First-principles data

tin tungsten oxide (Sn5W8O22) (space group P6_3/m), without spin polarization by r2SCAN+rVV10 → theoretical band gap 1.67 eV
lutetium zirconium iron boride (LuZrFe8B2) (space group P6/mmm) by DFT-r2SCAN → shear modulus 87 GPa, Young's modulus 220 GPa
lutetium pyrogermanate (space group P4_12_12) by DFT-r2SCAN → density 7.22 g/cm³, energy above competing phases 25 meV/atom, cohesive energy 6.07 eV/atom
LuBiMn2Si2O10 (100) (space group C2) by DFT-r2SCAN → surface energy 0.74 J/m2
Ca4HfAs4 (space group C2/c) by DFT-r2SCAN → theoretical band gap 0.72 eV
V6Sn2C (space group P-3m1) by DFT-PBEsol → density 7.41 g/cm³, energy above competing phases -11 meV/atom, states at Fermi level 0.77 per eV per atom
BaBeB4O8 (space group P2_1) by DFT-r2SCAN → theoretical least direct gap 6.86 eV
Ba2AsN3 (space group Cmcm), (011) surface by DFT-r2SCAN (remark: may be polar) → surface energy 0.71 J/m2
Ti4CrGa3 (space group I4/mcm) by DFT-r2SCAN → formation energy -0.45 eV/atom
Rb3AgO(NO3)F (space group P-6) by DFT-HSE06 → theoretical band gap 1.99 eV
gadolinium chromium titanium oxide (Gd2CrTiO6) (space group P2_1/c) by r2SCAN+U (remark: the magnetic order is undecided) → largest atomic moment 6.84 μB, magnetisation 1.01 T, lead of parallel spins over the best other order -19.2 meV per magnetic atom
Mg6SbAs3 (space group Ia-3) by r2SCANh → theoretical least direct gap 1.87 eV, theoretical band gap with spin-orbit coupling 1.74 eV, density 3.28 g/cm³, energy above competing phases 18 meV/atom